First-principles data

| crystal | space group | theory | remark | result |
|---|---|---|---|---|
| La$_2$Mg$_4$PdAg | Amm2, no. 38 | DFT (r2SCAN) | - | mean Bader charge (La) 1.14 e; mean Bader charge (Mg) 0.89 e; mean Bader charge (Pd) -3.13 e; mean Bader charge (Ag) -2.71 e |
| Cu$_2$ZnSiTe$_2$Se$_2$ | C2, no. 5 | DFT (r2SCAN) | - | mean Bader charge (Cu) 0.31 e; mean Bader charge (Zn) 0.71 e; mean Bader charge (Si) 1.39 e; mean Bader charge (Te) -0.45 e; mean Bader charge (Se) -0.91 e |
| InSn2Sb3 | I4/mmm | r2SCAN+rVV10 | - | mean Bader charge (In) 0.47 e; mean Bader charge (Sn) 0.37 e; mean Bader charge (Sb) -0.40 e |
| ZrTa$_3$Ru$_4$ | Pmmm, no. 47 | DFT (r2SCAN) | - | mean Bader charge (Zr) 1.51 e; mean Bader charge (Ta) 1.19 e; mean Bader charge (Ru) -1.27 e |
| As1 K2 Li1 S4 | Fddd, #70 | r2SCAN+rVV10 | - | mean Bader charge (K) 0.86 e; mean Bader charge (Li) 0.87 e; mean Bader charge (As) 1.18 e; mean Bader charge (S) -0.94 e |
| LaNi4ZnGa2 | R-3m | DFT (r2SCAN) | - | mean Bader charge (La) 1.38 e; mean Bader charge (Ni) -0.47 e; mean Bader charge (Zn) 0.25 e; mean Bader charge (Ga) 0.13 e |
| Fe6GaAl | P4/mmm | DFT (r2SCAN) | - | mean Bader charge (Fe) -0.22 e; mean Bader charge (Ga) -0.10 e; mean Bader charge (Al) 1.40 e |
| Pd$_6$In$_2$Te | P$\bar{6}$2m, no. 189 | DFT (r2SCAN) | - | mean Bader charge (Pd) -0.28 e; mean Bader charge (In) 0.69 e; mean Bader charge (Te) 0.30 e |
| Ba$_2$In$_5$Ge$_3$ | P$\bar{4}$m2, no. 115 | DFT (r2SCAN) | - | mean Bader charge (Ba) 1.27 e; mean Bader charge (In) -0.20 e; mean Bader charge (Ge) -0.52 e |
| K$_2$VPN$_4$ | I$\bar{4}$, no. 82 | DFT (r2SCAN) | - | mean Bader charge (K) 0.83 e; mean Bader charge (V) 2.03 e; mean Bader charge (P) 3.60 e; mean Bader charge (N) -1.82 e |
| RbTlIn$_2$I$_6$ | R3, no. 146 | r2SCAN+rVV10 | - | mean Bader charge (Rb) 0.86 e; mean Bader charge (Tl) 0.65 e; mean Bader charge (In) 0.93 e; mean Bader charge (I) -0.56 e |
| Ti3BiN | Cmcm | DFT (r2SCAN) | - | mean Bader charge (Ti) 1.09 e; mean Bader charge (Bi) -1.26 e; mean Bader charge (N) -2.01 e |
| C$_{16}$H$_{10}$Br$_2$F$_4$N$_2$ | P$\bar{1}$, no. 2 | r2SCAN+rVV10 | - | mean Bader charge (C) 0.32 e; mean Bader charge (H) 0.10 e; mean Bader charge (N) -1.35 e; mean Bader charge (Br) -0.34 e; mean Bader charge (F) -0.68 e |
| TbCuGe | P6$_3$mc, no. 186 | DFT (r2SCAN) | - | mean Bader charge (Tb) 1.61 e; mean Bader charge (Cu) -0.45 e; mean Bader charge (Ge) -1.16 e |
| CuSc$_2$NpO$_8$ | C2/m, no. 12 | r2SCAN+U | Its Cu is formally divalent, but has no moment here. Opposed spins weren't tried, and may lie lower and have a far wider gap, so this state and its values may be false | mean Bader charge (Cu) 1.33 e; mean Bader charge (Sc) 2.13 e; mean Bader charge (Np) 2.98 e; mean Bader charge (O) -1.07 e |
| LiScPdIn | F$\bar{4}$3m, no. 216 | DFT (r2SCAN) | - | mean Bader charge (Li) 0.83 e; mean Bader charge (Sc) 1.52 e; mean Bader charge (Pd) -1.74 e; mean Bader charge (In) -0.61 e |
| Ta$_2$FeRh | P4/mmm, no. 123 | DFT (r2SCAN) | - | mean Bader charge (Ta) 0.94 e; mean Bader charge (Fe) -0.70 e; mean Bader charge (Rh) -1.18 e |
| K3Na3CuBr8 | C2/m | r2SCAN+U+rVV10 | - | mean Bader charge (K) 0.83 e; mean Bader charge (Na) 0.88 e; mean Bader charge (Cu) 0.86 e; mean Bader charge (Br) -0.75 e |
| BaNi$_6$Ga$_4$ | P$\bar{6}$m2, no. 187 | DFT (r2SCAN) | - | mean Bader charge (Ba) 1.11 e; mean Bader charge (Ni) -0.23 e; mean Bader charge (Ga) 0.07 e |
| O12 Pr1 Sb5 | R-3m, #166 | DFT (r2SCAN) | - | mean Bader charge (Pr) 2.32 e; mean Bader charge (Sb) 2.68 e; mean Bader charge (O) -1.31 e |
| Ba$_2$GaSe$_4$ | P2$_1$/c, no. 14 | r2SCAN+rVV10 | - | mean Bader charge (Ba) 1.46 e; mean Bader charge (Ga) 1.07 e; mean Bader charge (Se) -1.00 e |
| La$_3$CoBi | Pm$\bar{3}$m, no. 221 | r2SCAN+rVV10 | - | mean Bader charge (La) 1.03 e; mean Bader charge (Co) -1.33 e; mean Bader charge (Bi) -1.77 e |
| C3H8BrNPd | P21/c | r2SCAN+rVV10 | - | mean Bader charge (N) -1.13 e; mean Bader charge (H) 0.20 e; mean Bader charge (Pd) 0.45 e; mean Bader charge (C) -0.12 e; mean Bader charge (Br) -0.60 e |
| Ag$_5$MnSe$_5$ | C2/m, no. 12 | DFT (r2SCAN) | - | mean Bader charge (Ag) 0.38 e; mean Bader charge (Mn) 1.20 e; mean Bader charge (Se) -0.62 e |
| Rb$_3$Ag$_2$FeCl$_9$ | P$\bar{3}$m1, no. 164 | r2SCAN+U+rVV10 | - | mean Bader charge (Rb) 0.89 e; mean Bader charge (Ag) 0.77 e; mean Bader charge (Fe) 1.64 e; mean Bader charge (Cl) -0.65 e |
| TiIr$_2$ | C2/m, no. 12 | DFT (r2SCAN) | - | mean Bader charge (Ti) 1.58 e; mean Bader charge (Ir) -0.79 e |
| Ba$_3$Rh$_4$Zn$_4$ | I$\bar{4}$3m, no. 217 | DFT (r2SCAN) | - | mean Bader charge (Ba) 1.18 e; mean Bader charge (Rh) -0.79 e; mean Bader charge (Zn) -0.09 e |
| Ag5Al4 | C2/m | DFT (r2SCAN) | - | mean Bader charge (Ag) -0.63 e; mean Bader charge (Al) 0.79 e |
| Ru$_4$PdAl$_5$ | P4/mmm, no. 123 | DFT (r2SCAN) | - | mean Bader charge (Ru) -2.18 e; mean Bader charge (Pd) -1.46 e; mean Bader charge (Al) 2.04 e |
| Zr$_6$IrCu$_5$ | Cmmm, no. 65 | DFT (r2SCAN) | - | mean Bader charge (Zr) 1.36 e; mean Bader charge (Ir) -2.32 e; mean Bader charge (Cu) -1.17 e |
| Ca$_3$SbP | R3c, no. 161 | r2SCAN+rVV10 | - | mean Bader charge (Ca) 1.42 e; mean Bader charge (Sb) -2.10 e; mean Bader charge (P) -2.16 e |
| Sc$_2$Ge | P4/nmm, no. 129 | DFT (r2SCAN) | - | mean Bader charge (Sc) 1.15 e; mean Bader charge (Ge) -2.29 e |